Computed values

Formula, Space group, Theory, Volume-normalized absorption cross section of a small nanosphere in water (400–700 nm) [μm²/μm³], Volume-normalized absorption cross section of a small nanosphere in water (700–1350 nm) [μm²/μm³]
orthorhombic Y4AlGe3, "Pmm2, No. 25", r2SCAN, 13, 8.1
monoclinic Mg3CuIn, "C2/m, No. 12", r2SCAN, 8.4, 4.3
tetragonal Zr3Ga, "I4/mmm, No. 139", r2SCAN, 13, 4.6
SrRh5P3, Cmcm, r2SCAN, 14, 4.7
double perovskite Sr2NiReO6, -, r2SCAN+U, 1.2, 0.38
monoclinic Ca5Mg6, "C2/m, No. 12", r2SCAN, 33, 3.7
orthorhombic Y2Pt2In, "Cmmm, No. 65", r2SCAN, 19, 6.5
tetragonal Hf2Zn2In, "P4/mbm, No. 127", r2SCAN, 13, 4.0